Simulation summary

r²SCAN gives Ti in the symmetric tilt Σ3(112)/[1-10] GB of fcc Rh (substitutional at the most compressed Rh site, one solute per 0.71 nm²) (remark: this method missed its lab check) a segregation energy relative to a substitutional site in bulk Rh (negative = favorable segregation) of 0.11 eV.
ωB97X-D3(BJ) predicts that gaseous Ir(acac)3⁺ (doublet, cation of: tris(acetylacetonato)iridium) has a length of the shortest bond between central Ir and ligand O of 1.953 angstrom, a center-to-ligand d_max(Ir–O) of 1.992 angstrom, a smallest oxygen–iridium–oxygen angle of 87 degrees and a widest O–Ir–O angle of 178 degrees.